compound, space group, system, method, remark, result
Sr2UCu2S5, C2/m, +4.5% shear strain between [001] and [010], HSE, -, maximum atom-resolved spin moment 2.050 μ_B
La2NiPtO6, C2/m, spins up-up-down, HLE16, -, maximum atom-resolved spin moment 1.388 μ_B
BaNiO2, "P3_121, trigonal", FM configuration, PBEsol+U, -, maximum atom-resolved spin moment 1.692 μ_B
KFeO6I, P312, at 5 GPa, rMGGAC, -, maximum atom-resolved spin moment 1.788 μ_B; median optical transition energy 5.743 eV
O6TaTiV, "P4_2nm, tetragonal", -, GGA-PBEsol, -, maximum atom-resolved spin moment 1.568 μ_B
Gd2O2Te, "I4/mmm, tetragonal", -, HSE, -, maximum atom-resolved spin moment 6.859 μ_B
AgMnS2, "R3m, rhombohedral", -, HSE, doubtful: the result may owe much to the strain of another method's geometry, maximum atom-resolved spin moment 2.124 μ_B
CeK3P2S8, "P2_1/c, monoclinic", -, PBEsol+SOC, -, maximum atom-resolved spin moment 0.863 μ_B; largest orbital moment magnitude on any atom 0.923 μ_B
CoN2Ti2, "I4/mmm, tetragonal", using the Hf2CoN2 cell parameters, HSE, doubtful, maximum atom-resolved spin moment 1.464 μ_B
As2CeK3S8, "P2_1/c, monoclinic", -, HSE, -, maximum atom-resolved spin moment 0.971 μ_B
Br6NbV, "P-31m, trigonal", -, LAK, -, maximum atom-resolved spin moment 2.443 μ_B
MgMnO6Te, "P312, trigonal", -, PBEsol+SOC, not the ground state, maximum atom-resolved spin moment 2.644 μ_B; largest orbital moment magnitude on any atom 0.020 μ_B